DFT results

Be3SeTe2 (space group Cmc21, orthorhombic), temperature: 300, carriers: holes, doping: 19 by AMSET in r²SCAN with spin-orbit coupling -> hole mobility at room temperature (AMSET) 324 cm2/V·s, AMSET-predicted Seebeck coefficient α at nh = 10¹⁹ cm⁻³ and T = 300 K 220 μV/K, maximum p-type power factor at room temperature from AMSET 12.4 μW/(cm K²)